We ran r²SCAN+rVV10 on a substitutional As impurity at the Te site (AsTe) (site 2 of 2) in InGa3Te2S2 (P3m1, No. 156) (1 in 8) (remark: doubtful) and found that its total spin magnetic moment of the cell is 0.333 Bohr magnetons and its largest local magnetic moment (spin contribution) is 0.028 Bohr magnetons.